- Nb on Hf's site near the interface of monoclinic HfO2(001) on amorphous SiO2, 1.0 Å into the monoclinic HfO2 from interface 2, at a site bonded to 7 O: HSE06 (remark: one site in one model; this method missed its lab check) defect level (+1/0) measured from the valence band edge of monoclinic HfO2 4.13 eV, E_CBM(monoclinic HfO2) − ε(+1/0) 1.55 eV, E_t − E_v (+1/0), a-SiO2 4.74 eV, trap level (+1/0) below E_C of a-SiO2 2.73 eV, defect level (0/-1) measured from the valence band edge of monoclinic HfO2 5.13 eV, E_CBM(monoclinic HfO2) − ε(0/-1) 0.56 eV